- KRbO (space group P4/nmm): r²SCAN enthalpy of formation -1.01 eV/atom
- RbAg2RhF6 (space group R-3): GGA-PBEsol G_H 12.45 GPa, modulus of elasticity (Hill average) 33.81 GPa, elastic modulus C11 72.23 GPa, elastic modulus C12 47.75 GPa, elastic modulus C13 28.61 GPa
- Al2Se2ClBr (space group Cm): PET-OMAD-S+D3(BJ) (machine-learned potential) (remark: doubtful: it relaxed to a cell whose proportions differ from the given one's by over 8%) enthalpy of formation -1.06 eV/atom
- KGeP (space group R3m): GGA-PBEsol enthalpy of formation -0.31 eV/atom
- CdLaLuSiO6 (space group R3): r²SCAN reciprocal of the direction-averaged inverse hole effective mass 2.363 m0
- Cu2SnGeO6 (space group Pmm2): HSE06+D3(BJ) (remark: not the ground state) theoretical energy band gap 2.50 eV
- Ga2AlInP4 (space group Amm2): MACE-MPA-0 (machine-learned potential) lowest Γ-point phonon frequency excluding acoustic modes (imaginary reported as negative) 70.24 cm⁻¹
- TiTaZn2 (space group P4/mmm): HSE density of states within about 0.2 eV of the Fermi energy 0.365 states/eV per atom, spin polarization near the Fermi level 3.40 %, maximum atom-resolved spin moment 0.899 μ_B